orthorhombic Nb2PdSi2 [Immm, orthorhombic], uniaxial strain ∥ [100]: +0.75%
functional: r²SCAN-L
volume per atom: 15.3 Å³/atom

rhombohedral ordered In0.5Al0.5P0.5As0.5 [R3m, rhombohedral]
functional: r2SCAN
volume per atom: 24.3 Å³/atom